| Crystal | Symmetry | Functional | Result |
|---|---|---|---|
| FeNi2ZnC | P4/mmm | r²SCAN | wavelength (dip in reflectance) 500 nm; reflectance (dip in reflectance) 39 % |
| Ni4S | P-421c | r²SCAN | resistivity times mean free path along worst axis 27.8 ×10⁻¹⁶ Ω m² |
| Hg3MnBr8 | R-3m | r2SCAN+U+rVV10 shifted to the HSE06 gap | refractive index at long wavelengths 2.15; electronic permittivity 4.61; refractive index at 589 nm 2.25; birefringence at long wavelengths 0.050; birefringence at 589 nm 0.053; onset of direct absorption at 1 per μm 3.20 eV |
| Zn8Si | I4/mmm | r²SCAN | states at the Fermi level 0.28 per eV per atom |
| RuAl8 | I4/mmm | r²SCAN | interband ε2 (3 eV) 21; interband ε2 (5 eV) 7.4 |
| Ca2HfRh5Si2 | P4/mbm | r²SCAN | mean Bader basin volume (Ca) 12.1 Å³; mean Bader basin volume (Hf) 14.1 Å³; mean Bader basin volume (Rh) 21.1 Å³; mean Bader basin volume (Si) 11.0 Å³ |
| Y6Sb5S | C2/m | r2SCAN+rVV10 | shear modulus 44.2 GPa; Young's modulus 109 GPa; Poisson ratio 0.24; density 5.78 g/cm³; hydrostatic bulk modulus 69.3 GPa; universal anisotropy index 0.89 |
| LaY2ScBi4 | P2/m | r2SCAN+rVV10 | elastic constant (C44) 48.5 GPa; elastic constant (C55) 48.4 GPa; elastic constant (C66) 35.0 GPa; elastic constant (C15) -18.1 GPa; elastic constant (C25) 18.5 GPa; elastic constant (C35) 0.1 GPa |
| AgCrSe2 (silver chromium diselenide) | R-3m | r²SCAN | electron mass (in the ab plane) 0.41 m_e; electron mass (along c) 14 m_e |
| Ta7Ir6 | R-3m | r²SCAN | resistivity times mean free path along worst axis 22.6 ×10⁻¹⁶ Ω m² |
| AgIrBr6 | C2/m | HSE | theoretical band gap 0.00 eV |
| Hf3C2N | P-3m1 | r²SCAN | unscreened plasma energy of free electrons 5.48 eV; least unscreened plasma energy over polarisations 4.28 eV; lowest plasmon 17.69 eV; interband onset 0.57 eV; sunlight absorbed by an opaque piece 51 %; daylight through a 10 nm film 59 % |